lanthanum and niobium co-doped HfO2, monoclinic P21/c polymorph, 3.12% and 3.12% of cation sites respectively, zero pressure, one Hf30LaNbO64 SQS by DFT (PBEsol) (remark: not checked against measurements) => mean optical permittivity 5.03
aluminum- and silicon-doped Pca2_1 ZrO2 with the two dopants on 6.25% and 3.12% of the cation sites respectively and 1.56% of the O sites vacant for charge compensation, zero pressure, one Zr29Al2SiO63 SQS by r2SCAN meta-GGA (remark: not checked against measurements; the polar phase is strongly distorted) => mean optical permittivity 4.87
monoclinic (P21/c) Hf0.5Zr0.5O2 with Ni on 6.25% of the cation sites and compensating vacancies on 3.12% of the O sites, stress-free, one quasi-random Hf15Zr15Ni2O62 cell by DFT (PBEsol) (remark: not checked against measurements) => mean optical permittivity 5.18
Hf0.5Zr0.5O2:Y,Ge (P21/c monoclinic), Y on 6.25% and Ge on 3.12% of cation sites, compensating vacancies on 1.56% of O sites, zero pressure, one Zr15Hf14Y2GeO63 SQS by r2SCAN meta-GGA (remark: not checked against measurements) => mean optical permittivity 4.59